initially clean Al(111) surface with F at a coverage of 7.3 × 10¹⁴ cm⁻², recoil ejection of AlF from the surface, single trajectory, recoil energy 9.413 eV, whole AlF group kicked along the outward surface normal, 3 Al–F bonds to the surface, group's Al atom 1.58 Å below the topmost atom, 0.83 nm² cell, 0 K / r²SCAN molecular dynamics / kinetic energy of the AlF centre-of-mass motion normal to the surface after 129.48 fs: 0.78 eV